Simulation summary

Within MACE-MPA-0 (machine-learned potential), LaBi₂O₄Br (space group P4/mmm) is found to have a volume of 19 Å³ per atom.